First-principles data

We ran harmonic transition-state theory on rev-vdW-DF2 on the reaction Ru(hfac)2(CO)2* → Ru(CF3C(O)CC(CF3)O)(hfac)(CO)2* + H* on Ru(0001) precovered with 13.2 Al per nm² (1.59 nm² cell, hfac: hexafluoroacetylacetonate) (remark: this method missed its lab check on clean surfaces' barriers; the barrier may be too high, as the path starts above the reactants' lowest state; the surface itself rearranges; the layer rearranges into a higher form than its reference, and a lower one may exist; the search may have missed a lower arrangement of the layer; may be too fast, as any rise to the separated fragments isn't counted) and found that its reactive sticking coefficient at 300 °C (log10) is 0.0.
When the reaction Ir(MeCp)(cod)* → Ir(cyclo[C(CH2)CHCHCHCH])(cod)* + H* on Ir(111) precovered with 7.4 O per nm² (1.61 nm² cell, cod: 1,5-cyclooctadiene) is calculated with harmonic transition-state theory on RPBE//rev-vdW-DF2 (remark: any barrier to entering the layer is left out; may be too fast, as any rise to the separated fragments isn't counted), the log10 of the reactive sticking coefficient at 300 °C, neglecting site blocking by the layer is -21.4.
When the reaction H2O2* → 2 OH* on Rh(111) precovered with 3.0 CH2CHCH2 per nm² (1.01 nm² cell) is calculated with harmonic transition-state theory on r2SCAN+rVV10//rev-vdW-DF2 (remark: the same calculation in rev-vdW-DF2 missed its lab check on clean surfaces' barriers; any barrier to entering the layer is left out; the slab's lower magnetic state isn't used), the log10 of the reactive sticking coefficient at 300 °C, neglecting site blocking by the layer is 0.0.
We ran harmonic transition-state theory on RPBE//rev-vdW-DF2 on RuF₅(ads) → RuF₄(ads) + F(ads) over Cl-precovered (6.2 per nm²) Ru/Si-terminated RuSi(110) of the CsCl type (0.97 nm² surface supercell) (remark: the saddle has no imaginary mode on a rigid slab; the surface itself rearranges; the search may have missed a lower arrangement of the layer; may be too fast, as any rise to the separated fragments isn't counted) and found that its log10 of the reactive sticking coefficient at 300 °C, neglecting site blocking by the layer is -1.4.
We ran harmonic transition-state theory on RPBE//rev-vdW-DF2 on the reaction Co(iPr-dad)2* → Co(CH3CH(CH3)NCHCNCH(CH3)CH3)(iPr-dad)* + H* on Co/Si-terminated CoSi(100) precovered with 1.9 N(CH3)2 per nm² (1.56 nm² cell, iPr-dad: 1,4-diisopropyl-1,4-diazabutadiene) (remark: any barrier to entering the layer is left out; may be too fast, as any rise to the separated fragments isn't counted) and found that its log10 of the reactive sticking coefficient at 300 °C, neglecting site blocking by the layer is -31.1.
We ran harmonic transition-state theory on optB88-vdW//rev-vdW-DF2 on the reaction Ni(CH2CHCH2)(Cp)* → Ni(CH2CHCH2)* + (Cp)* on Ni-terminated δ-Ni2Si(100) (axes b < a < c) precovered with 5.7 CH3 per nm² (1.05 nm² surface supercell) (remark: the same calculation in rev-vdW-DF2 missed its lab check on clean surfaces' barriers; the layer rearranges into a higher form than its reference, and a lower one may exist; any barrier to entering the layer is left out; no saddle, and the path may rise further; may be too fast, as any rise to the separated fragments isn't counted) and found that its log10 of the reactive sticking coefficient at 300 °C, neglecting site blocking by the layer is -3.6.
When the surface reaction CH₃OH_ads → CH₂OH_ads + H_ads on Mo(321) with 2.7 × 10¹⁴ cm⁻² of preadsorbed CH₂CHCH₂ (1.11 nm² surface supercell) is calculated with harmonic transition-state theory on r2SCAN+rVV10//rev-vdW-DF2 (remark: the same calculation in rev-vdW-DF2 missed its lab check on clean surfaces' barriers; the layer rearranges into a higher form than its reference, and a lower one may exist; any barrier to entering the layer is left out), the log10 of the reactive sticking coefficient at 300 °C, neglecting site blocking by the layer is -2.3.
We ran harmonic transition-state theory on RPBE//rev-vdW-DF2 on the reaction TiCpCl3* → TiCl3* + (Cp)* on Si-terminated C54-TiSi2(111) precovered with 17.6 Ti per nm² (1.36 nm² cell) (remark: DFT didn't follow the whole path; may be too fast, as any rise to the separated fragments isn't counted) and found that its reactive sticking coefficient at 300 °C (log10) is 0.0.